DFT results

With r²SCAN+U, we obtain for Co2 K4 O11 Ta2 in R-3m a largest local moment of 2.88 Bohr magnetons, a saturation magnetization of 0.00 T and an energy by which FM order is favored over the best competing order of -9 meV per magnetic atom.